Na7CuCl8 [#225]
functional: r²SCAN+rVV10
density: 2.55 g/cm³
energy above competing phases: 40 meV/atom
cohesive energy: 3.33 eV/atom